{"formula": "an isolated pair of neutral Al and Zr atoms", "case": "lowest electronic state found, relative to the separate atoms", "xc": "scalar-relativistic r2SCAN", "remark": "not checked against measurements; r2SCAN's free Zr atom has a configuration that isn't the lowest in CCSD(T)", "interatomic potential at 1.5 Å [eV]": 13.33, "interatomic potential at 1.6 Å [eV]": 8.694, "interatomic potential at 1.8 Å [eV]": 3.280, "interatomic potential at 2 Å [eV]": 0.659, "interatomic potential at 2.2 Å [eV]": -1.045, "interatomic potential at 2.4 Å [eV]": -1.835}
{"formula": "gaseous InMe2(OMe)", "case": "name: methoxodimethylindium", "xc": "PBE0-D3(BJ)//ωB97X-D3(BJ)", "remark": "not checked against measurements", "first vertical ionization energy [eV]": 8.90, "adiabatic ionisation potential (AIP) [eV]": 8.07, "adiabatic electron affinity [eV]": 0.51, "anion vertical electron detachment energy (VEDE) [eV]": 1.33}
{"formula": "aluminum", "sg": "Fm3̄m", "case": "Ru_Al-N_i pair, 108-atom host supercell", "xc": "PBEsol on rescaled r2SCAN geometries", "remark": "not checked against measurements; takes r2SCAN's k-mesh correction, which is too large for this functional; may not be converged with the k-mesh; only an order of magnitude, with no vibrational entropy", "common logarithm of the equilibrium pair formation constant at 100 °C (pairs over the product of unbound solutes, each normalised per host atom, at infinite dilution)": 2.3, "common logarithm of the equilibrium pair formation constant at 400 °C (pairs over the product of unbound solutes, each normalised per host atom, at infinite dilution)": 1.8}
{"formula": "germanium", "sg": "Fd3̄m", "case": "ordered alloy with tin at a site fraction x = 1/8 on the germanium sublattice, neutral Ge₇Sn supercell, space group P4̄3m, uniaxial tension along [111], all other stress components relaxed", "xc": "r2SCAN meta-GGA", "ε_trans (⊥ load, ⊥ [11̄0]) at ε_axial = +15% [%]": -1.4, "ε_trans (⊥ load, ⊥ [11̄0]) at ε_axial = +17.5% [%]": -1.6, "ε_trans (⊥ load, ⊥ [11̄0]) at ε_axial = +20% [%]": -1.9}
{"formula": "BF₃/Si(100)-(2×1) with NH₂ and H on opposite ends of each dimer and every NH₂ on the same side of the row", "case": "intact molecule, surface coverage 0.85 nm^-2", "xc": "RPBE-D3//r2SCAN+rVV10", "remark": "not checked against measurements", "binding energy to the surface (negative if bound) [eV]": -1.11}
{"formula": "solid PbBr2", "case": "chain structure, space group Pnma, 4 formula units per primitive cell", "xc": "rev-vdW-DF2", "remark": "the crystal's vibrations may need more k-points", "lowest non-acoustic phonon frequency at the Gamma point [1/cm]": 12}
{"formula": "amorphous oxide with a metal composition of In:Ga:Zn = 1:1:4", "case": "O atom (bonded to 1 Ga and 2 Zn; 1.72 Å from the defect) at interstitial H (charge +1; as a hydroxyl; nearest metals Ga at 2.5 Å, Zn at 2.5 Å, Zn at 2.5 Å, Zn at 2.6 Å and Zn at 2.9 Å)", "xc": "r2SCAN meta-GGA", "remark": "such values missed their lab check; a learned potential made the glass", "¹⁷O QCC (C_Q) [MHz]": -3.55, "EFG asymmetry parameter η": 0.48}
{"formula": "gas-phase dissociative ionization e⁻ + In(CH2Ph)Cl2 → In(CH2Ph)Cl⁺ + Cl + 2 e⁻", "xc": "r2SCAN-D4//ωB97X-D3(BJ)", "remark": "not checked against measurements", "reaction threshold energy from thermochemistry at 0 K [eV]": 10.55}
{"formula": "clean (0001) facet of Ru", "case": "diethyl disulfide adsorbed, lateral cell area 1.01 nm², under 10 Pa of gas", "xc": "transition-state theory on r2SCAN+rVV10", "log10 θeq of the intact molecule at 250 °C, neglecting reactions": -4.3}
{"formula": "a-SiO₂ with a surface OH coverage of 4.1 per nm²", "case": "reaction [C2H3O2]* + Hf(MeCp)2Me(OMe) → Me* + [C2H3O2]Hf(MeCp)2(OMe) (Hf(MeCp)2Me(OMe) = methoxo(methyl)bis(methylcyclopentadienyl)hafnium) at a full inhibitor layer of acetic acid (bound by AcOH + OH* → C2H3O2* + H2O; 3.4 per nm²), less one molecule per cell,, slab cell with a surface area of 1.45 nm²", "xc": "ωB97M-V//r2SCAN+rVV10", "remark": "not checked against measurements; one patch of a glass that a learned potential made; the separated products may be too high; the slab has a lower form", "reaction energy from the separated reactants to the separated products [eV]": -0.64}
{"formula": "freestanding Hf₀.₅Zr₀.₅O₂ membrane with (101) faces and 3 cation layers, derived from the tetragonal P42/nmc polymorph", "case": "4 H₂O adsorbed on each side of the slab per 45 Å² cell, Hf and Zr on alternating planes, indexed to a 3.6 × 3.6 × 5.2 Å bulk cell", "xc": "HSE06 on r2SCAN+rVV10 geometries", "remark": "not checked against measurements", "E_rel of the parent crystal (reference: bulk monoclinic P21/c) [meV per cation]": 124.8}
{"formula": "tetragonal (P42/nmc) Hf0.5Zr0.5O2", "case": "clamped to the polar phase's (111) plane at -1% biaxial strain, in its own lowest orientation, one quasi-random Hf16Zr16O64 cell", "xc": "DFT (PBEsol)", "remark": "the same calculation in r2SCAN+rVV10 missed its lab check", "relative energy with respect to the ferroelectric Pca2_1 film [meV per formula unit]": 46.7}
{"formula": "the aqueous equilibrium C6H8N3O2⁻ ⇌ C6H7N3O2²⁻ + H⁺", "case": "ligand, in any protonation state: L-histidinate", "xc": "ωB97M-V/SMD//B3LYP-D4 with 12 explicit outer waters plus a DLPNO-CCSD(T) correction found without them", "remark": "the method's mean absolute error on like measurements is 1.0 log units", "pKa (25 °C)": 14.2}
{"formula": "HfO₂(1̄11) (monoclinic, fluorinated, 18.3 F/nm²)", "case": "one impact of a neutral 15 eV Ar atom, incident along the normal, aimed at a point 0.1 Å from the highest atom, which is F, on a line that passes 0.08 Å from F 1.8 Å above the top and 0.69 Å from Hf at the top, slab at 0 K", "xc": "r2SCAN+rVV10 on r2SCAN geometries", "remark": "not checked against measurements; one trajectory, not a mean", "net energy change of the relaxed slab plus any departed species at rest, relative to the pristine slab and the free projectile [eV]": 1.35}
{"formula": "reactant complex (RC) for MoCl₅ + Si(OCH₃)(OSiH₃)₃ → Mo(CH₃O)Cl₄ + SiCl(OSiH₃)₃ in the gas phase", "case": "doublet; second reactant: a molecular model of a methoxy group; surface modeled: silica", "xc": "r2SCAN-D4//ωB97X-D3(BJ)", "remark": "not checked against measurements", "298 K enthalpy referenced to the isolated reactants [kJ mol⁻¹]": -58.1}
{"formula": "rutile germanium oxide", "sg": "P4₂/mnm", "case": "(v_O–N_O) defect complex, most stable geometry for each charge state", "xc": "HSE06 hybrid DFT", "remark": "not checked against measurements", "ΔV_rel (q = +1, EF = EV) [Å^3]": 3.8, "relaxation volume ΔV_rel of the +1 charge state, Fermi energy at the conduction band edge [Å^3]": 12.3, "strain derivative of the defect formation energy, dE_f/dε, for biaxial tension in the (001) plane, q = +1, EF at the VBM [meV/%]": -68, "formation energy change per unit tensile strain under [100] uniaxial stress, q = +1, EF at the valence band maximum [meV/%]": -19}